Compound, Case, Method, Remark, "log10 of the surface reaction rate constant relative to the adsorbed state, k in s⁻¹, T = 250 °C"
amorphous HfO₂ with 6.7 OH/nm², "reaction SiMe2(nOct)(NMe2) → SiMe2(nOct)* + NMe2* (SiMe2(nOct)(NMe2) = (dimethylamino)dimethyl(octyl)silane), surface cell area 2.39 nm², p = 10 Pa", transition-state theory on rev-vdW-DF2//r2SCAN+rVV10, this method missed its lab check on sticking probabilities; includes a rearrangement of the surface; one patch of a glass that a learned potential made; with estimated vibrations, -5.8